Calculations on Sc2BiSbS4 [C2] with HSEsol (remark: doubtful: the cell and its end members may not have kept one structure) yield a mixing enthalpy with respect to C2/c ScBiS2 and C2/c ScSbS2 of -0.612 meV atom⁻¹.